Calculated properties

GeLaO₆Ta [P-31c] by r²SCAN+D3(BJ)-ATM -> calculated smallest direct gap 4.205 eV
Mn₃Pb [P6₃/mmc] by HSE -> density of states within about 0.2 eV of the Fermi level 0.457 states/eV per atom, spin polarisation near the Fermi level -53.52 %, largest spin moment on one atom 4.382 μB
CaGaScZn [F-43m] by MACE-MPA-0 (machine-learned potential) -> lowest optical phonon at the zone centre (negative if imaginary) 88.10 cm⁻¹
AgKO₄S [I-4] by TASK -> calculated band gap 4.80 eV
LuMn2O6 [P-31m] by GGA-PBEsol -> lowest optical phonon at the zone centre (negative if imaginary) 144.1 cm⁻¹
Br₅ClInLi₂Rb [P1], P = 4 GPa by GGA-PBEsol (remark: without LO-TO splitting) -> top optical phonon 347 cm-1
BaGe₂Ni₂O₇ [I4/mmm] by HSE (remark: not the ground state) -> lowest optical phonon at the zone centre (negative if imaginary) 29.88 cm⁻¹
BSeTiZr [P-6m2] by HSE (remark: doubtful: it includes the strain energy of another functional's geometry) -> energy of formation -1.13 eV/atom